First-principles data

HSE06 on r²SCAN geometries predicts that an O atom (bonded to 4 Zn; 2.98 Å from the defect) at interstitial H (charge -1; as H on metal; nearest metals Zn at 1.6 Å, Zn at 1.7 Å, Zn at 3.1 Å, Zn at 3.5 Å and Ga at 3.5 Å) in a-GaZnO (Ga:Zn = 1:5) (remark: such values missed their lab check; a learned potential made the glass; usually not the lowest form at this charge; includes a lasting rearrangement of the glass) has a quadrupole coupling C_Q of ¹⁷O of -2.20 MHz. ωB97M-V//ωB97X-D3(BJ) gives PtF6 + HN(CH3)2 → Pt(N(CH3)2)F5 + HF (protonolysis, gas phase) (remark: this method missed its lab check on transition metals' reaction enthalpies; spin-contaminated; a species has a lower, rearranged form; strong spin-orbit coupling is left out) a reaction enthalpy at 298 K of -329.4 kJ/mol, a Gibbs energy of reaction at 100 °C and 1 bar of -320.7 kJ/mol, a Gibbs energy of reaction at 200 °C and 1 bar of -318.6 kJ/mol, a Gibbs energy of reaction at 300 °C and 1 bar of -316.9 kJ/mol and a Gibbs energy of reaction at 400 °C and 1 bar of -315.4 kJ/mol. LAK on r²SCAN geometries predicts that a Zn atom (bonded to 4 O at 1.93 to 2.01 Å) in amorphous multicomponent oxide with In, Ga and Zn cations in a mole ratio of 1:3:2 (defect-free, quenched sample 6) (remark: such values missed their lab check; a learned potential made the glass) has a quadrupole coupling C_Q of ⁶⁷Zn of 13.4 MHz. r²SCAN+rVV10//rev-vdW-DF2 gives the reaction Mo(acac)3* → Mo(CH3C(O)CC(CH3)O)(acac)2* + H* on Mo(110) precovered with 4.6 CH3 per nm² (1.75 nm² cell, acac: acetylacetonate) (remark: the same calculation in rev-vdW-DF2 missed its lab check on clean surfaces' barriers) an activation barrier from the adsorbed reactant of 0.62 eV and an energy of the transition state less that on the clean surface, both relative to the gas of 3.50 eV. harmonic transition-state theory on rev-vdW-DF2 predicts that the reaction Ir(EtCp)(chd)* → Ir(EtCp)* + chd* on Ir(100) (chd: 1,3-cyclohexadiene) (remark: this method missed its lab check on barriers; an adsorbed state has a lower form, perhaps behind a barrier; a much lower path may exist; DFT didn't follow the whole path) has a log10 of the forward rate constant in s⁻¹ (200 °C) of -13.7, a log10 of the forward rate constant in s⁻¹ (300 °C) of -9.1 and a log10 of the forward rate constant in s⁻¹ (400 °C) of -5.9. r²SCAN on r²SCAN+rVV10 geometries predicts that an N atom (in C8H24N4Ta; bonded to 2 C and Ta; N-C 1.45 Å, N-Ta 1.95 Å) of the adsorbed product of the step Ge-H* + Ta(NMe2)5 → Ge-Ta(NMe2)4* + HNMe2 on Ge(100)-(2×1), with one H on each dimer atom (coverage 0.78 per nm²) (remark: the product may have lower forms; less sure, as electrons probably drifted into a level that the hole pulls down) has a Bader charge of N (with the core hole, counting its charge) of -1.18 e and an adsorbate's gain of Bader electrons with the core hole (which overstates the charge transfer) of 0.21. r²SCAN+rVV10 gives the ligand transfer O* + PF5 → O-PF4* + F*, which hands F to a top Si atom (originally bonded to 4 O) on amorphous SiO2 with 1.4 free OH per nm² (1.45 nm² cell) (remark: one patch of a glass that a learned potential made; other bonds change too; the site is in a strained three-membered ring; the surface is metastable, as it has a lower form) a zero-point correction to the reaction energy (from the separated reactants to the product) of 0.06 eV. HSE06-D3(BJ)//r²SCAN+rVV10 with a ωB97M-V cluster correction predicts that the reaction N-AlMe(OiPr)* + N2H4 → N-Al(OiPr)(NHNH2)* + CH4 (co-reactant's ligand exchange; following N-H* + AlMe2(OiPr) → N-AlMe(OiPr)* + CH4; the grafted Al is bonded to one N and two NH2 of the surface) on β-Si3N4(0001) with 6.0 NH2 and 6.0 NH per nm² (1.50 nm² cell) (remark: r2SCAN+rVV10 missed its lab check on barriers; a lower path may exist) has an activation barrier (from the adsorbed state) of 1.49 eV, a transition-state energy (relative to the separated reactants) of 0.98 eV and a reverse barrier (from an intermediate) of 2.21 eV.